{"compound": "NbAuB", "space_group": "P-62m", "method": "DFT (PBEsol)", "wavenumber of the lowest-lying optical phonon at the Brillouin zone centre (negative if imaginary) [1/cm]": 51.08}
{"compound": "Mg7Se3Te4", "space_group": "R3m", "method": "PET-MAD-S 1.6 (machine-learned potential)", "Hill-averaged shear modulus GH [GPa]": 14.87, "polycrystalline Young's modulus (Hill) [GPa]": 39.69, "single-crystal elastic constant C11 [GPa]": 64.22, "single-crystal elastic constant C12 [GPa]": 29.07, "single-crystal elastic constant C13 [GPa]": 25.74, "single-crystal elastic constant C33 [GPa]": 69.57}